Task: estimate the r2SCAN meta-GGA result for RbCdSbBr₃Cl₃ (P1).
Answer: static dielectric constant 12.1

Q: What does GGA-PBEsol give for BaAuO₂ (C2/m)?
A: The static dielectric constant is 17.2.

Q: What does GGA-PBEsol give for CuZn₂AlTe₄ (I4̄2m) (remark: doubtful)?
A: The static dielectric constant is 11.7.

Task: estimate the GGA-PBEsol result for Li₃MoO₃F₃ (R3) (pressure: 1.5 GPa).
Answer: static dielectric constant 9.9

Q: What does r2SCAN meta-GGA give for ordered Al₀.₂₅In₀.₇₅P (P4̄3m) (uniaxial strain ε = -2% along [111])?
A: The static dielectric constant is 11.6.

Task: estimate the r2SCAN meta-GGA result for MgIn₂Se₃S (P1).
Answer: static dielectric constant 8.7

Task: estimate the r2SCAN+D3(BJ) result for CsCuC2 (P42/mmc).
Answer: static dielectric constant 6.8

Task: estimate the GGA-PBEsol result for Al₄PAs₂Sb (I4̄) (remark: doubtful).
Answer: static dielectric constant 12.0